Compound; Space group; Case; Theory; Remark; Result
low-density amorphous InGaZnO4 (5.53 g/cm³); -; "O atom (bonded to 3 In and 1 Zn; 2.75 Å from the defect) at an O vacancy holding one H (charge -1; as H on metal; the missing O was bonded to 2 In and 1 Zn; nearest metals In at 2.0 Å, In at 2.1 Å, Zn at 2.7 Å, Zn at 3.5 Å and In at 3.6 Å)"; LAK on r²SCAN geometries; "such values missed their lab check; a learned potential made the glass; it may ionize in a larger cell; metals trap two of the electrons, and in HSE06 such forms are almost never as stable as charge +1"; ¹⁷O C_Q -2.10 MHz
regular Si-N bond near the interface of Si3N4 on the polar faces of GaN; -; 1.1 Å into the amorphous Si3N4 from interface 2, the N face, (000-1), of GaN against Si3N4, total charge 0, reaction: Si-N + H2O → Si-OH + H-N; HSE06; "one path at one site in one model; the bonds that change differ from those named; an end point may not be fully relaxed; may include a change elsewhere in the stack; a higher saddle may be missing; more than one step, with one saddle converged; the path dips below its end; not checked against measurements"; activation energy for the reverse reaction, Ea,r 1.77 eV
MoOBr3 adsorbed on the Mo(111) surface; -; -; rev-vdW-DF2; "this method missed its lab check on binding energies; some starts fell apart, so it may be short-lived"; "G_ads (harmonic), 10 Pa, 200 °C -4.15 eV; G_ads (harmonic), 10 Pa, 300 °C -3.84 eV; G_ads (harmonic), 10 Pa, 400 °C -3.55 eV"
CH2CH adsorbed on Si/Ti-terminated C54-TiSi2(131) (axes a < b < c); -; -; r²SCAN+rVV10//rev-vdW-DF2; the same calculation in rev-vdW-DF2 missed its lab check; formation energy ΔEf with respect to gaseous CH4 and H2 1.40 eV
AlHMe2 adsorbed on fluorinated monoclinic HfO2(-111), with 18.3 F per nm²; -; coverage 0.76 per nm², reacted: split into AlCH3 (on F) and CH4 (unbound), 1 Al-H and 1 Al-C bonds opened and 1 C-H bond formed; HSE06-D3//r²SCAN+rVV10; "not checked against measurements; counts from the monomer, though the vapour can be largely dimers; the surface is metastable, as it has a lower form; other products may be lower"; reactive adsorption energy relative to the gas-phase molecule (negative = exothermic) -2.03 eV
bare W(110) slab; -; "reaction MoOCl4 → MoOCl3* + Cl* at a full inhibitor layer of acetic acid (bound by AcOH → C2H3O2* + ½ H2; 7.4 per nm²), less one molecule per cell,, lateral cell area: 1.48 nm²"; r²SCAN+rVV10; the inhibitors move aside, over an unknown barrier; "QTAIM charge of the reacting W atom at the transition state 0.27 e; QTAIM charge of the reacting Mo atom at the transition state 2.08 e; QTAIM charge of the reacting Cl atom at the transition state -0.61 e"
isolated neutral K–Ni atom pair; -; head-on approach along the lowest potential curve found, at the stated c.m. energy; scalar-relativistic MP2; "not checked against measurements; far from CCSD(T), as second order isn't enough"; r_min at 10 eV 1.334 Å
Rh; Fm-3m; interstitial phosphorus atom (P_i), in equilibrium with PH3 and H2 at 1 bar each, compound phases excluded; PBEsol on rescaled r²SCAN geometries; not checked against measurements; "base-10 logarithm of the solid solubility of phosphorus at 100 °C in atoms per matrix atom -11.4; base-10 logarithm of the solid solubility of phosphorus at 400 °C in atoms per matrix atom -6.2; base-10 logarithm of the solid solubility of phosphorus at 800 °C in atoms per matrix atom -3.6"
conversion of cyclo[CH(SiH3)CHCHCHCH]* to cyclo[CH(SiH2)CHCHCHCH]* + H* over PtSi(011) (Si-terminated, axes chosen so that b < a < c); -; -; r²SCAN+rVV10//rev-vdW-DF2; "the same calculation in rev-vdW-DF2 missed its lab check; DFT didn't follow the whole path"; "activation energy from the adsorbed reactant 0.50 eV; transition-state level on the energy profile, with the gas-phase reactant as zero -1.88 eV"
GaSb; F-43m; γ-line for a rigid shift of 1/2[1-10] on the (111) plane, shuffle set, n = 2×10²⁰ cm⁻³; LDA on r²SCAN geometries; not checked against measurements; unstable stacking-fault energy, relaxed only along the normal 882 mJ/m²
NiCl2(10-14); -; reaction Ni(SCH3)* + Cl* + CH3SH(g) → Ni(SCH3)2* + HCl(g) at a top Ni atom (originally bonded to 5 Cl), lateral cell area of 1.44 nm²; RPBE//r²SCAN+rVV10; not checked against measurements; reaction energy of ligand uptake 0.36 eV
amorphous SiO2 with 1.4 free OH per nm²; -; ligand transfer O* + SF4 → O-SF3* + F*, which hands F to a top Si atom (originally bonded to 4 O), 1.45 nm² cell; RPBE//r²SCAN+rVV10; "not checked against measurements; one patch of a glass that a learned potential made; the site is in a strained three-membered ring; the surface is metastable, as it has a lower form"; "reaction barrier with respect to the adsorbed reactant 1.18 eV; transition-state energy relative to the separated reactants 1.35 eV; overall energy barrier (largest energy rise from any state to any later state) 1.35 eV"
one Ni atom on free-standing graphene with a divacancy rebuilt as three pentagons and three heptagons; -; where it lands; r²SCAN+rVV10; this method missed its lab check; out-of-plane distance from the centre plane of the sheet 1.64 Å
Si; -; chlorine–sulfur defect pair (Cl_i–S_Si), spin state with total moment 0 μB for defect charge +1 and 1 μB for defect charge 0; DD-r²SCAN; it has rearranged away from the named sites; "(0/+) level relative to the valence band maximum 0.87 eV; (0/+) level's depth below the conduction band minimum 0.28 eV"
missing O atom with F added, near the boundary of amorphous HfO2 on amorphous In3GaZn2O8; -; z = 0.5 Å into amorphous In3GaZn2O8, with z = 0 at interface 1; HSE06; "one site in one model; not checked against measurements"; "E_bind of F (isolated-atom reference, positive = stable against loss of the atom), same charge +1 with and without the atom 6.18 eV; fluorine binding energy (positive when bound, relative to the free atom) for EF at the bottom of the conduction band of amorphous In3GaZn2O8 5.07 eV"
m-ZrO2(010) with TiN(001) top and bottom electrodes and 5.5 additional O atoms per nm²; -; "Zr atom (bonded to 8 O at 2.08 to 2.51 Å; 2.1 Å from the defect's centre; 3.1 Å into the monoclinic ZrO2(010) from the electrode's outer plane) at an O vacancy (2.0 Å into the monoclinic ZrO2(010) from the electrode's outer plane) in a stack"; r²SCAN ΔSCF; "atoms' shifts narrowly missed their lab check; one small model of the interface; includes a wider rearrangement of the stack; atoms move off their sites; the defect has rebonded away from its first site; a final state screened by an electron from the metal, up to 1 eV under the poorly screened one; the oxide's binding energies are probably too high"; Zr 3d XPS binding energy difference (solid vs. Fermi level minus gas-phase ZrF4 vs. vacuum level) -8.86 eV
gaseous tetramethylethylenediamine (tmeda); -; "C atom (bonded to 3 H and N; one of 4 alike), free gas-phase molecule"; r²SCAN ΔSCF on r²SCAN+rVV10 geometries; -; "C 1s binding energy (referenced to the vacuum level, calibrated to one measured line) 291.16 eV; C 1s core-level shift with respect to C bound to 4 H atoms in gaseous CH4 0.32 eV; initial-state part of BE(C 1s) − BE(1s of C bonded to 4 H in CH4 gas) 0.95 eV; core-hole screening part of the C 1s CLS relative to C coordinated to 4 H in an isolated CH4 molecule -0.63 eV"
SnS-structured monolayer GeSe; -; biaxial strain of -1%, optimized from a polar starting geometry; r²SCAN+rVV10; not checked against measurements; "valence band maximum relative to the vacuum above (at 0.78 of the way from Γ to X) -4.820 eV; conduction band minimum at 0.77 of the way along Γ–Y relative to the top vacuum level -3.415 eV"
free-standing monolayer 1H-MoS2 at 2% biaxial tension with two S vacancies, one in each face and as close as possible, plus one adsorbed Al atom; -; -; r²SCAN+rVV10; not checked against measurements; through-sheet diffusion barrier from the deepest site 1.84 eV
the gas-phase reaction Ir(CO)4 → Ir(CO)3 + CO; -; -; CCSD(T)//PBE0-D3(BJ); not checked against measurements; ΔH_diss(298 K) of the bond 116.1 kJ/mol
interstitial Al inside the layer in free-standing monolayer 2H-WSe2; -; -; r²SCAN+rVV10; -; preferred charge state when the Fermi level lies at the middle of the band gap 0.00 e
Ru; -; migration of the oxygen interstitial, path: the lowest for long-range travel along one line; r2SCAN; the same calculation in PBEsol missed its lab check; "ΔVm (> 0 if the migration barrier rises under compression) 0.2 Å3; biaxial strain sensitivity of the activation energy for migration, (001) plane, tension positive -303 meV/%; change in migration barrier per unit tensile strain, uniaxial stress along [100] -112 meV/%"
conversion of [Cu(H2O)6]²⁺ to [Cu(C3H10N2)(H2O)3]²⁺ in water with uptake of one C3H10N2 and loss of 3 H2O; -; ligand, in any protonation state: 1,3-diaminopropane; PBE0-D3(BJ)/SMD//B3LYP-D4 with no outer waters; "the same calculation in ωB97M-V/SMD missed its lab check; the method's mean absolute error on like measurements is 8.8 log units; a structure keeps a stray imaginary mode"; log stability constant (log₁₀ K) at 25 °C 20.3
Al-O bond breaking by acid hydrolysis (H3O⁺, aqueous) in the AlF2(H2O)-OAl(OH)2(H2O) cluster model of Al2O3; -; hydrolysis reaction, 3 additional explicit waters, etchant concentration 1 mol/L; PBE0-D3(BJ)/SMD//B3LYP-D4; "this method missed its lab check; the metal has fewer neighbors than in many solids, so may react far more easily than its film; the metal may hold too few waters; ωB97M-V's barriers on metals are below measured ones; forms with a further bridge, which can be much lower, were left out"; "ΔG‡ at 25 °C (maximum rise in G from the reactants or any prior minimum) 49.8 kJ/mol; log10 k (Eyring, per bond, k in s⁻¹, 25 °C, 1 M etchant) 4.1"
Ru2Al3; I4/mmm; randomly distributed Al_Ru substitutional defects, mean over directions with stationary atoms, defect-to-lattice-site ratio 12.0:100, or 30% of the ruthenium positions; LDA + Kubo-Greenwood on PBEsol geometries; "not checked against measurements; the true value may be far higher, owing to localization"; "residual resistivity ρ0 322 μΩ·cm; residual electrical resistivity normalized by defect concentration 27 μΩ cm per % of sites"
gaseous MoHF3; -; name: trifluorohydridomolybdenum; binary-encounter-Bethe (BEB) theory on Hartree-Fock orbitals with an ωB97M-V threshold; "not checked against measurements; Hartree-Fock's electronic state may differ from DFT's"; "Maxwell-averaged electron ionisation rate coefficient ⟨σv⟩ at Te = 2 eV 8.2e-17 m³/s; Maxwell-averaged electron ionisation rate coefficient ⟨σv⟩ at Te = 3 eV 7.2e-16 m³/s; Maxwell-averaged electron ionisation rate coefficient ⟨σv⟩ at Te = 5 eV 5.5e-15 m³/s; Maxwell-averaged electron ionisation rate coefficient ⟨σv⟩ at Te = 10 eV 3.5e-14 m³/s"
amorphous In-Zn-O with In:Zn = 1:3; -; "Zn atom (bonded to 4 O; 3.46 Å from the defect) (the higher in coupling of 2 such) at an O vacancy holding one H (charge +1; as H on metal; the missing O was bonded to 2 In and 1 Zn; nearest metals Zn at 1.8 Å, In at 2.1 Å, Zn at 2.7 Å, In at 2.7 Å and Zn at 2.9 Å)"; LAK on r²SCAN geometries; "such values missed their lab check; a learned potential made the glass; includes a lasting rearrangement of the glass"; nuclear quadrupole coupling constant C_Q of ⁶⁷Zn 47.8 MHz
gas-phase reaction TiCp2Me2 + NH3 → TiCpMe2(NH2) + CpH; -; -; transition-state theory on PBE0-D3(BJ); "not checked against measurements; the barrier from the reactants' complex may be much higher"; "log10 of the pseudo-first-order rate constant in s⁻¹ at 100 Pa of co-reactant and 200 °C -10.9; log10 of the pseudo-first-order rate constant in s⁻¹ at 100 Pa of co-reactant and 300 °C -8.5; log10 of the pseudo-first-order rate constant in s⁻¹ at 100 Pa of co-reactant and 400 °C -6.7"
rutile TiO2; -; titanium-site yttrium (Y_Ti), using elemental reference phases for the atomic chemical potentials; HSE06; "a hybrid suits this metal reservoir poorly; not checked against measurements"; "ΔHf (EF = E_VBM + Eg/2) 0.74 eV; favoured charge state with the Fermi energy at the middle of the band gap -1 e; formation energy (charge +1, Fermi level at VBM) 1.13 eV; formation energy (charge -1, Fermi level at VBM) 2.44 eV"
removal of one iodine atom from an isolated MnI(CO) molecule to leave Mn(CO); -; -; ωB97M-V//ωB97X-D3(BJ); "not checked against measurements; a ligand is only loosely held, with no true bond"; bond strength (BDE, 0 K) 2.60 eV
gaseous As2H4⁺; -; doublet, cation of: diarsane; ωB97X-D3(BJ); -; "zero-point energy 0.862 eV; lowest harmonic vibrational frequency 220 cm-1; largest harmonic wavenumber 2343 cm-1"
unsupported (101) nanosheet comprising 8 cationic layers of orthorhombic Pca21-Hf0.5Zr0.5O2; -; spontaneous polarization along c, Hf/Zr/Hf/Zr plane sequence, top and bottom surfaces each with 4 H2O added per 37 Å²; one-shot HSE06 on r²SCAN+rVV10 orbitals and geometries; not checked against measurements; bulk energy of the parent phase with respect to monoclinic P21/c bulk 66.1 meV per cation